Computed values

PBEsol predicts that the band of the O-H stretch of hydrogen-bonded OH bonded to Si (the highest in wavenumber of 3 such; one mode per cell) at the reacting site after the step O-H* + SiMe3(NEt2) → O-SiMe2(NEt2)* + CH4 on amorphous SiO2 surface carrying 4.1 × 10¹⁴ OH/cm² (1.5 nm² cell) (remark: not checked against measurements; one small patch, and a learned potential made the glass; the product may have lower forms; rough, from few k-points) has an infrared intensity (per cell, summed over both in-plane directions) of 1200 km/mol.